When the (10-11) facet of rhombohedral calcium hafnate (CaHfO3) (R-3) (slab thickness = 9.1 Å) is calculated with PBEsol, the calculated smallest direct gap is 3.702 eV.
When the (001) facet of orthorhombic phosphorus pentabromide (PBr5) (Pbcm) (slab thickness = 8.4 Å) is calculated with WC, the calculated smallest direct gap is 1.660 eV.
We ran LDA on a 2D slab of rhombohedral indium monoselenide (layer number N = 1) and found that its calculated smallest direct gap is 1.451 eV. In the lab, bulk InSe (rhombohedral, R3m) shows a smallest direct gap of 1.35 eV.
We ran PBEsol on tetragonal Cs2NbSeCl5(100) (I4mm) (slab thickness = 10.9 Å) and found that its calculated smallest direct gap is 1.577 eV.
When rhombohedral thallium hexafluoroarsenate (TlAsF6) (R-3) is calculated with HSE06, the calculated smallest direct gap is 6.616 eV.
We ran HSE06 on trigonal ScCuSe2(11-20) (P3m1) (slab thickness = 3.9 Å) and found that its calculated smallest direct gap is 2.402 eV.
When a sheet of Hf3TiS2Se6 (C2/m) (2 layers) is calculated with LDA (remark: doubtful: the gap is so narrow that the bands may be crossed or inverted), the calculated smallest direct gap is 0.124 eV.
When LiAgSO4 (I-4) is calculated with HSEsol, the calculated smallest direct gap is 5.209 eV.
We ran HISS+SOC on the (010) surface of Ga4P3Sb (Cm) (5.9 Å film) and found that its calculated smallest direct gap is 1.226 eV.
When monoclinic In2Ga2S5Se(100) (C2) (slab thickness = 13.9 Å) is calculated with PBEsol (remark: doubtful: the cells may differ in a second way, such as a distortion that only some of them made, so their differences needn't come from the stated change), the calculated smallest direct gap is 0.792 eV.
When tetragonal Sn5SSe4(100) (I4/mmm) (slab thickness = 8.4 Å) is calculated with HSE06, the calculated smallest direct gap is 1.189 eV.
We ran PBEsol on orthorhombic Hg2Zn3Se5(100) (Imm2) (slab thickness = 8.2 Å) and found that its calculated smallest direct gap is 1.191 eV.
We ran HSE06 on rhombohedral InGa4P4As(11-20) (R3m) (slab thickness = 3.9 Å) and found that its calculated smallest direct gap is 2.718 eV.
When Ca2Hf3O8 (C2/m) is calculated with PBEsol, the calculated smallest direct gap is 4.376 eV.
We ran HSEsol on tetragonal Zn2SnGeAs4 (I-4) and found that its calculated smallest direct gap is 0.752 eV and its hole mass (harmonic mean over directions) is 0.102 m_e.
When tetragonal Ga3NP2(100) (I-4m2) (slab thickness = 7.3 Å) is calculated with HSE06, the calculated smallest direct gap is 1.377 eV.